{"compound": "Ca3NSb", "space_group": "Pm-3m, No. 221", "method": "WC", "shear modulus (Hill average) [GPa]": 55.22, "Young's modulus (Hill average) [GPa]": 128.6, "elastic constant C11 [GPa]": 138.4, "elastic constant C12 [GPa]": 26.47, "elastic constant C44 [GPa]": 54.73}
{"compound": "ordered K1.5Na0.5Te", "space_group": "P-4m2, No. 115", "method": "SCAN", "remark": "doubtful", "hole mass (harmonic mean over directions) [m_e]": 8.206}
{"compound": "AlAsGeSe", "space_group": "P4/mmm, No. 123", "method": "DFT (PBE)", "lattice constant a [Å]": 3.863, "lattice constant c [Å]": 5.438, "density [g/cm³]": 5.188, "mean distance to the nearest neighbour [Å]": 2.719, "shortest distance between two atoms [Å]": 2.719}
{"compound": "rhombohedral perovskite AlBiO3(11-20) surface", "system": "5.4 Å film", "method": "r2SCAN meta-GGA", "electron affinity [eV]": 1.9}
{"compound": "Ba2Co2Mg3Zr2", "space_group": "P2/m, No. 10", "method": "DFT (PBEsol)", "theoretical band gap [eV]": 0.0}
{"compound": "brookite O2Ti", "space_group": "Pbca, No. 61", "method": "DFT (PBEsol)", "theoretical smallest direct gap [eV]": 2.341, "experimental value": "band gap = 3.2 eV (brookite)"}
{"compound": "WS2", "system": "neutral S-on-W antisite in a sheet, 36-atom cell, W-rich", "method": "r²SCAN+SOC", "remark": "doubtful: it includes the strain energy of another functional's geometry", "defect formation energy [eV]": 7.5}
{"compound": "NiFe", "space_group": "Pmma", "system": "(001) surface, 17.2 Å film", "method": "PET-OMat-S (machine-learned potential)", "surface energy [J/m²]": 2.1}
{"compound": "Sn2PbS3", "space_group": "P-3m1", "method": "HSEsol", "remark": "doubtful: the step to a band edge, which was taken from another method's bands, may not hold here", "theoretical band gap [eV]": 0.0}
{"compound": "famatinite Cu3SbS4", "space_group": "I-42m", "system": "W substituting for Sb, 1 in 4", "method": "BLYP", "remark": "doubtful: it includes the strain energy of another functional's geometry", "substitution energy [eV]": -1.4}
{"compound": "Ge", "space_group": "Ia-3, No. 206", "method": "DFT (PBE)", "density of states within about 0.4 eV of the Fermi level [states/eV per atom]": 0.218}
{"compound": "ordered Ta0.5Nb0.5N", "space_group": "Pmm2, No. 25", "method": "PET-OMAD-S (machine-learned potential)", "volume [Å³ per atom]": 11}
{"compound": "D023 Al3Hf(1 0 0) surface", "system": "5.9 Å film", "method": "r2SCAN meta-GGA", "work function [eV]": 4.4}
{"compound": "GeHfN8Si4", "space_group": "Pm, No. 6", "method": "PET-OMat-S+D3(BJ) (machine-learned potential)", "remark": "doubtful: the cell and its end members may not have kept one structure", "energy of mixing from GeSi2N4 and HfSi2N4 in the Pm structure [meV/atom]": 23.61}
{"compound": "FeB-type SiTi(0 0 1) surface", "space_group": "Pnma, No. 62", "system": "14.9 Å film", "method": "r2SCAN meta-GGA", "remark": "doubtful: it includes the strain energy of another functional's geometry", "surface energy [J/m²]": 2.6}
{"compound": "kyawthuite (BiSbO4)", "space_group": "C2/c", "system": "neutral Sb-on-Bi antisite, 36-atom cell, from the pure elements", "method": "PBE+D3", "remark": "doubtful: it includes the strain energy of another functional's geometry", "defect formation energy [eV]": 0.0}